DFT results

Mg and Zr co-doped wurtzite AlN (16.7% and 16.7% of cation sites, respectively), (0001) film at -2% biaxial strain, one quasi-random Al32Mg8Zr8N48 cell by DFT-LDA (remark: not checked against measurements) → ε⊥^S (static, E ⊥ c) 9.79, static k value along c at fixed strain 12.52
α-quartz SiO2(0001) with 9.7 F per nm², recoil ejection of SiF2 from the surface, kick along the outward normal to the group SiF2 as a whole, which has 2 Si-O bonds to the surface and whose Si lies 1.29 Å below the highest atom, 1.44 nm² cell at 0 K, one trajectory after a recoil of 17.83 eV by r2SCAN molecular dynamics (remark: may be off, as the trajectory didn't conserve energy well) → Δr_max of the slab atoms as the ejected SiF₂O comes clear 1.76 Å
amorphous In-Ga-Zn-O (In:Ga:Zn = 2:1:2), O atom (bonded to 1 In, 1 Ga and 2 Zn; 3.05 Å from the defect) at an O vacancy (charge 0; the missing O was bonded to 1 In, 1 Ga and 1 Zn; nearest metals Ga at 1.6 Å, Zn at 1.6 Å, In at 2.0 Å, In at 3.5 Å and Ga at 3.6 Å) by r2SCAN meta-GGA (remark: such values missed their lab check; a learned potential made the glass) → ¹⁷O quadrupole coupling constant (C_Q) 2.72 MHz, ηQ 0.66
CuAl₂ in I4/mcm, randomly located nitrogen interstitial defects (N_i), 2.9 per 100 lattice sites by GGA-PBEsol → shortest N–N distance 4.42 Å, minimum N–Cu nearest-neighbor distance 2.99 Å, minimum N–Al nearest-neighbor distance 1.87 Å, shortest Cu–Cu distance 2.36 Å, minimum Cu–Al nearest-neighbor distance 2.48 Å, shortest Al–Al distance 2.62 Å
otherwise H-covered Si(001)-2×1, band of the scissor of SiH2 bonded to Cl and Ge (one mode per cell) at the reacting site after the step SiH2Cl2(g) → SiH2Cl* + Cl* (at the two atoms of one dimer (bare Si and bare Ge)), 2.4 nm² cell by GGA-PBEsol (remark: not checked against measurements; the product may have lower forms; rough, from few k-points) → total in-plane IR intensity per cell (both components added) 160 km/mol
Ru(0001) (clean surface), tricarbonyl(trimethylenemethane)ruthenium adsorbed on a full inhibitor layer of benzenethiol (bound by PhSH → C6H5* + S* + ½ H2; 1.9 per nm²), less one molecule per cell,, 1.57 nm² cell by transition-state theory on optB88-vdW//r2SCAN+rVV10 (remark: not checked against measurements; with estimated vibrations) → kB T² d ln k_des/dT for molecular desorption at 250 °C 3.13 eV, log10 k_des (k_des in s⁻¹) for desorption of the intact molecule at 150 °C -19.1, log10 k_des (k_des in s⁻¹) for desorption of the intact molecule at 250 °C -11.9, log10 k_des (k_des in s⁻¹) for desorption of the intact molecule at 350 °C -7.1
amorphous InGaZnO4 of low density (5.53 g/cm³), In atom (neighbours O at 2.06, 2.13, 2.14, 2.19 and 2.22 Å; nearest metal Ga at 3.00 Å; 3.96 Å from the defect) at an O vacancy (charge +2; the missing O was bonded to 3 In and 1 Ga; nearest metals In at 1.7 Å, Ga at 2.5 Å, In at 2.5 Å, In at 2.6 Å and Zn at 3.0 Å) by HSE06 on r2SCAN geometries (remark: such values missed their lab check, which had only other elements; a learned potential made the glass; includes a lasting rearrangement of the glass) → ¹¹⁵In quadrupole coupling C_Q (eQV_zz/h) -245 MHz, ηQ 0.48
AlN(0001), with NH2 on three in four of the top Al atoms and NH3 on the rest, reaction N-H* + Hf(MeCp)2Me(OMe) → N-Hf(MeCp)2Me* + MeOH (with that N pulled off the surface, so that the unit has no bond to the surface; Hf(MeCp)2Me(OMe) = methoxo(methyl)bis(methylcyclopentadienyl)hafnium), 1.00 nm² cell by rev-vdW-DF2//r2SCAN+rVV10 (remark: r2SCAN+rVV10 missed its lab check on barriers; a higher saddle may lie on the way; the polar slab has an unscreened field) → Ea from the adsorbed state 2.34 eV, ETS relative to the separated reactants 1.61 eV
bare Cu(111) slab, surface Cu atom (bonded to 9 Cu, and to P of the adsorbate; level with the adsorbate-free surface's top heavy atom) beside reacted POCl3 (split into Cl2OP (on Cu) and Cl (on Cu)), coverage 1.14 per nm² by PBEsol ΔSCF on r2SCAN+rVV10 geometries (remark: its lab check passed, but had no case like this; other products may be lower) → Cu 2p3/2 core-level binding energy (CLBE, Fermi-level reference, aligned to one measured peak) 933.17 eV, ΔEB(Cu 2p3/2) relative to the substrate line 0.36 eV
substrate-free Hf₀.₅Zr₀.₅O₂ film 8 cation layers thick, cut parallel to the (1̄01) plane of the monoclinic P21/c crystal, Hf and Zr in alternate planes, with 3 H2O taken up on each face per 35 Å² cell by LDA on r2SCAN+rVV10 geometries (remark: the same calculation in r2SCAN+rVV10 missed its lab check) → surface formation energy (mean of both faces, relative to the crystal and free H2O at 0 K) -0.68 J m-2, ΔE per adsorbed H₂O with respect to the clean film (negative when adsorption is favored) -1.648 eV
an isolated pair of neutral He and Al atoms, lowest electronic state found, relative to the separate atoms by scalar-relativistic LDA (remark: not checked against measurements) → two-body interaction energy at 0.6 Å separation 65.32 eV, two-body interaction energy at 0.7 Å separation 40.12 eV, two-body interaction energy at 0.8 Å separation 24.78 eV, two-body interaction energy at 0.9 Å separation 15.47 eV, two-body interaction energy at 1 Å separation 9.798 eV, two-body interaction energy at 1.1 Å separation 6.328 eV
non-crystalline In-Zn oxide of metal composition In:Zn = 1:1, Zn atom (bonded to 4 O; 3.80 Å from the defect) at interstitial H (charge -1; as H on metal; nearest metals In at 1.7 Å, In at 1.9 Å, In at 2.7 Å, In at 2.8 Å and In at 3.4 Å) by r2SCAN meta-GGA (remark: not checked against measurements; a learned potential made the glass; usually not the lowest form at this charge; without the cell's charged background, about 0.2 eV higher per unit of positive charge; with the core hole its sign may differ) → initial-state Zn 1s core-level binding energy shift relative to the Zn average in the defect-free film 0.33 eV, Zn 1s BE shift (initial state only, same atom, defective minus pristine) -0.01 eV
bare Mo(110) slab, surface Mo atom (bonded to 10 Mo, and to O of the adsorbate; 0.1 Å above the adsorbate-free surface's top heavy atom) beside intact adsorbed MeOH, coverage 0.89 per nm² by PBEsol ΔSCF on r2SCAN+rVV10 geometries (remark: at best metastable, as a reacted form is lower) → Mo 3d5/2 core-level binding energy (CLBE, Fermi-level reference, aligned to one measured peak) 227.88 eV, ΔEB(Mo 3d5/2) relative to the substrate line -0.01 eV
OH-terminated amorphous Al₂O₃ (7.2 OH nm⁻²), reaction O-H* + PCl3 → O-PCl2* + HCl, 1.11 nm² cell by r2SCAN+rVV10 (remark: one patch of a glass that a learned potential made; other bonds change too; the slab has a lower form) → length of the new P-O bond in the product 1.53 Å
AlCl3 adsorbed on fluorinated rutile GeO2(110), with 5.6 terminal F and 5.6 bridging F per nm², coverage 0.93 per nm², intact by r2SCAN+rVV10 (remark: the gap nearly closes, so it's sensitive to the cell and method; at best metastable, as a reacted form is lower in r2SCAN+rVV10) → adsorbate charge state from Bader charge analysis (net charge, electron gain negative) 0.08 e, E_vac(after adsorption) − E_vac(before adsorption) 1.07 eV
HF/InP(100)-(2×2), P dimers with one H apiece, coverage 0.72 per nm², intact by HSE06-D3//r2SCAN+rVV10 (remark: not checked against measurements) → E_ads (negative for stable adsorption) -0.34 eV
bare tetragonal SrTiO3(001), TiO2-ended by r2SCAN on r2SCAN+rVV10 geometries (remark: the real surface's full reconstruction is left out) → optical dielectric constant ε∞ at the center of a thin slab, perpendicular to the surface 5.1
LuTl3 in Pm-3m, r2SCAN structure by LAK → ⟨vF⟩ 10.6 ×10⁵ m/s
β-Si₃N₄(0001) functionalized with NH₂ at 6.0/nm² and NH at 6.0/nm², band of the wag of NH2 bonded to Hf and Si (the 3rd highest in wavenumber of 3 such; one mode per cell) at the reacting site before the step N-HfCl3* + NH3 → N-HfCl2(NH2)* + HCl (earlier: HfCl4 binds at N-H and loses Cl as HCl), 1.5 nm² cell by r2SCAN+rVV10 (remark: not checked against measurements; less sure, as it couples to atoms that were held) → IIR per cell (E ⊥ surface) 13 km/mol
vapor-phase ligand metathesis of InCl₃ with Zn(C₂H₅)₂ giving In(C₂H₅)Cl₂ and Zn(C₂H₅)Cl by PW6B95-D3(BJ)//ωB97X-D3(BJ) (remark: not checked against measurements) → enthalpy of reaction at 298 K -68.0 kJ mol⁻¹
shorted metal-ferroelectric-metal structure of Pca2_1 ZrO₂(001) with Cu(111) as top and bottom electrodes, 8 cation planes thick, fcc Cu strained to fit the film, abrupt single-domain model, polarization counted from cubic fluorite, planes counted from the interface that the polarization points away from by r2SCAN+rVV10 (remark: not checked against measurements) → layer-resolved density of states at EF for cation layer 1 0.034 per eV per cation, layer-resolved density of states at EF for cation layer 2 0.0018 per eV per cation, layer-resolved density of states at EF for cation layer 3 0.00012 per eV per cation, layer-resolved density of states at EF for cation layer 4 1.1e-05 per eV per cation, layer-resolved density of states at EF for cation layer 5 3.7e-05 per eV per cation, layer-resolved density of states at EF for cation layer 6 0.00052 per eV per cation
anatase TiO2 with 4 Ga for Ti and 4 Sb for Ti in 8 formula units, lowest arrangement found, stress-free, space group P2/c, the ideal anatase cell's axes a ≤ b by DFT-LDA (remark: the same calculation in PBEsol on the r2SCAN+rVV10 structure missed its lab check) → electronic dielectric constant along a 4.08, ε^∞_bb 4.08, clamped-ion dielectric constant in the c direction 4.14
non-crystalline In-Zn oxide of metal composition In:Zn = 1:3, In atom (neighbours O at 2.10, 2.10, 2.12, 2.21 and 2.27 Å; nearest metal Zn at 3.26 Å; 2.6 Å from the defect) at an O vacancy (charge +1; the missing O was bonded to 2 In and 2 Zn; nearest metals In at 1.8 Å, Zn at 2.3 Å, In at 2.6 Å, Zn at 3.2 Å and Zn at 3.3 Å) by r2SCAN meta-GGA (remark: not checked against measurements; a learned potential made the glass; it may ionize in a larger cell; this method's Ga and In couplings were 30 to 70% too small in two measured radicals; the isotropic part lacks core polarization; this form is never the stable one in HSE06) → A_iso(¹¹⁵In) 82.0 MHz, ¹¹⁵In HFCC (smallest-magnitude principal component) 76.0 MHz, A_mid(¹¹⁵In) (hyperfine principal value of intermediate magnitude) 77.0 MHz, principal ¹¹⁵In hyperfine coupling constant of greatest magnitude 93.0 MHz
shorted metal-ferroelectric-metal structure of Pca2_1 Hf₀.₅Zr₀.₅O₂(111) with Ru(0001) as top and bottom electrodes, 6 cation planes thick, ordered alloy, hcp Ru strained to fit the film, abrupt single-domain model, polarization counted from cubic fluorite, polarized from bottom to top, with one O vacancy just under cation plane 6 from the bottom (by its place in the cubic fluorite), on a site that is threefold in the bulk, one per 45 Å², neutral cell by r2SCAN+rVV10 (remark: not checked against measurements) → minimum vacancy–zirconium separation after structural relaxation 2.17 Å, minimum vacancy–oxygen separation after structural relaxation 2.13 Å, minimum vacancy–hafnium separation after structural relaxation 2.15 Å
OH⁻-mediated B–N bond scission in the SiBN model cluster B(OH)₂-NHSiH₃ in water, 3 further explicit waters, etchant at 1 mol/L, associative path by DLPNO-CCSD(T)/CBS//B3LYP-D4 plus ωB97M-V/SMD solvation (remark: this method missed its lab check) → ΔG of the reactant complex vs. separated reactants (25 °C) 1.3 kJ mol⁻¹, relative Gibbs energy of TS1 (B-O bond forming and H transfer, 25 °C, separated reactants taken as zero) 64.5 kJ mol⁻¹, Gibbs energy change from the separated reactants to the first intermediate (adduct) at 25 °C 14.5 kJ mol⁻¹, G(TS2) − G(separated reactants) for H transfer at 25 °C 37.9 kJ mol⁻¹, Gibbs free energy of the second intermediate (adduct) relative to the separated reactants at 25 °C 37.0 kJ mol⁻¹, free energy of the third transition state (B-N bond breaking) with respect to the isolated reactants at 25 °C 39.6 kJ mol⁻¹
Nb in Im3̄m, N interstitial migration, under 1 bar of N2, as if the solution stayed dilute and no compound formed by r2SCAN+rVV10 + harmonic transition-state theory on rescaled r2SCAN geometries and vibrations (remark: the same calculation in r2SCAN missed its lab check on diffusivities; beyond the dilute limit, so only a formal value) → log₁₀ of the permeability Φ (atoms m⁻¹ s⁻¹) at 100 °C 38.3, log₁₀ of the permeability Φ (atoms m⁻¹ s⁻¹) at 400 °C 29.3, log₁₀ of the permeability Φ (atoms m⁻¹ s⁻¹) at 800 °C 25.2
bare (001) face of TiSi₂ in the C54 structure (Strukturbericht notation), reaction MoCl5 → MoCl4* + Cl* at a full inhibitor layer of trimethoxy(propyl)silane (bound by Si(nPr)(OMe)3 → SiC5H13O2* + CH3O*; 1.3 per nm²), 1.57 nm² cell, gas at 10 Pa by transition-state theory on rev-vdW-DF2//r2SCAN+rVV10 (remark: not checked against measurements; an unconfirmed saddle; its electronic state is in doubt; other bonds change too; the inhibitors move aside, over an unknown barrier; the product can fall back, so it assumes a further step that takes 1 s; the slab has a lower form; with estimated vibrations) → common logarithm of the net per-site reaction rate in s⁻¹ at 250 °C, competition from other reactions ignored 3.8, common logarithm of the net per-site reaction rate in s⁻¹ at 400 °C, competition from other reactions ignored 3.5, common logarithm of the net per-site reaction rate in s⁻¹ at 550 °C, competition from other reactions ignored 3.2
amorphous In-Ga oxide (In:Ga = 1:1), O atom (bonded to 3 Ga; 3.89 Å from the defect) at an O vacancy holding two H (charge +2; as one H on metal and a hydroxyl; the missing O was bonded to 1 In and 2 Ga; nearest metals In at 2.0 Å, Ga at 2.2 Å, Ga at 2.2 Å, Ga at 3.2 Å and In at 3.3 Å) by LAK on r2SCAN geometries (remark: such values missed their lab check; a learned potential made the glass; the structure isn't a minimum in HSE06) → ¹⁷O quadrupole coupling constant (C_Q) 6.35 MHz
gas-phase reaction SnCl3(OMe) → SnHCl3 + HCHO by ωB97M-V//PBE0-D3(BJ) (remark: not checked against measurements) → single-step enthalpy barrier at 298 K 228.5 kJ mol⁻¹, Gibbs activation energy of the one-step reaction at 298 K and 1 bar 231 kJ mol⁻¹, Gibbs activation energy of the one-step reaction at 500 K and 1 bar 231 kJ mol⁻¹, Gibbs activation energy of the one-step reaction at 700 K and 1 bar 232 kJ mol⁻¹
initially bare Ge(100), with buckled dimers (p(2×2)), after adsorbing 15.6 F per nm², 1.28 nm² cell by r2SCAN+rVV10 (remark: a rebuilt layer, which a real surface needn't reach; this method missed its lab check on level shifts) → E_vac(modified) − E_vac(unmodified), each relative to the potential deep in the slab 2.60 eV
gas-phase dissociative ionization e⁻ + SiMe2I2 → SiMeI2 + CH3⁺ + 2 e⁻ by CCSD(T)//ωB97X-D3(BJ) (remark: not checked against measurements) → thermochemical threshold at 0 K 13.57 eV
OH-terminated amorphous HfO₂ (6.7 OH nm⁻²), reaction C5H7O2* + H2 → Hacac + H* at a full inhibitor layer of acetylacetone (enol) (bound by Hacac + OH* → C5H7O2* + H2O; 3.3 per nm²), 1.19 nm² cell, gas at 10 Pa by transition-state theory on rev-vdW-DF2//r2SCAN+rVV10 (remark: r2SCAN+rVV10 missed its lab check on layers' densities and losses; a lower path may exist; no saddle was found; one patch of a glass that a learned potential made; the loss may only thin the layer) → common logarithm of the net per-site reaction rate in s⁻¹ at 150 °C, competition from other reactions ignored -17.3, common logarithm of the net per-site reaction rate in s⁻¹ at 250 °C, competition from other reactions ignored -12.3, common logarithm of the net per-site reaction rate in s⁻¹ at 350 °C, competition from other reactions ignored -9.0, common logarithm of the net per-site reaction rate in s⁻¹ at 450 °C, competition from other reactions ignored -6.5